Task: estimate the an estimate of the branch point (r2SCAN+rVV10) result for SrCdSbF (No. 129).
Answer: branch-point energy relative to the valence band maximum -0.45 eV

Task: estimate the r2SCAN+rVV10 with HSE06 band edges result for rock-salt potassium hydride (100) with an orthorhombic Hf₃AlN(001) overlayer (remark: this method failed a lab check: a barrier's change between two metals on one substrate).
Answer: φ_Bn 0.359 eV and φ_Bp 4.15 eV

Task: estimate the r2SCAN meta-GGA result for the (101) surface of Mo₅B₆ (No. 65).
Answer: specific surface energy 2.3 J/m^2

Q: What does r2SCAN+rVV10 give for the fluorite-type praseodymium dihydride (111)/cubic calcium oxide (100) interface?
A: The shortest film–substrate distance is 2.29 angstrom and the interfacial dipole is 1.34 eV.

Q: What does r2SCAN+rVV10 give for a bilayer of Zr₂PS₂?
A: The out-of-plane interlayer force constant per unit area is 62.1 GPa/nm, the tangential interface stiffness (K_t) is 16.7 GPa/nm and the vdW gap between facing atomic planes is 2.94 angstrom.

Task: estimate the r2SCAN+rVV10 with HSE06 band edges result for a rock-salt potassium fluoride (100)/orthorhombic bismuth metasilicate (110) stack, lattice match 2.
Answer: ΔE_v (film relative to the substrate) -2.47 eV and ΔE_c (film relative to the substrate) 2.20 eV

Task: estimate the r2SCAN+rVV10 with HSE06 band edges result for P42/mnm TaO2(110) on P-3m1 MgI2(0001) (remark: this method failed a lab check: a barrier's change between two metals on one substrate).
Answer: φ_Bn 1.31 eV and φ_Bp 2.83 eV

Task: estimate the r2SCAN meta-GGA result for a ruthenium dioxide/beryllium telluride (001) Schottky junction.
Answer: interfacial energy per unit area (γ_int) -4.01 J/m^2